Calculated properties

cubic diamond (carbon), S at a substitutional site paired with Si at a substitutional site (S_C–Si_C), charge -1, spin 1/2, about Cs symmetry, nucleus: C with 3 C at 1.50 Å and 1 S at 1.97 Å, with the most spin by HSE06 => principal ¹³C hyperfine coupling constant of smallest magnitude 166 MHz, ¹³C hyperfine principal value A_2 (intermediate in magnitude) 167 MHz, ¹³C hyperfine principal value A_zz (largest in magnitude) 287 MHz, core-polarization contribution to the ¹³C isotropic hyperfine coupling constant -46.8 MHz
4H-carborundum, Be replacing Si paired with Mg replacing Si (Be_Si–Mg_Si), 4H polytype, charge 0, spin 1, on the hexagonal site of Si and the hexagonal site of Si, about C1 symmetry, nucleus: C with 4 Si at 1.88 to 1.90 Å, 2.91 Å from the atom with the most spin by HSE06 (remark: may be spin-contaminated) => principal ¹³C hyperfine coupling constant of smallest magnitude 0.34 MHz, ¹³C hyperfine principal value A_2 (intermediate in magnitude) 1.07 MHz, ¹³C hyperfine principal value A_zz (largest in magnitude) 15.5 MHz, core-polarization contribution to the ¹³C isotropic hyperfine coupling constant -5.45 MHz